r²SCAN run on Pd2Si (space group P-62m), Cr migration by the vacancy mechanism, on Pd's site, paired with a vacancy of Pd finished: Q_Bader(Cr), lowest-energy state = 0.93 e, magnetic moment of the chromium atom in the minimum-energy configuration = 3.71 Bohr magnetons, relaxation volume Ω_rel of the lowest-energy state = -4.8 Å³, d_min(Cr-Si) in the lowest-energy configuration = 2.73 angstrom, d_min(Cr-Pd) in the lowest-energy configuration = 2.80 angstrom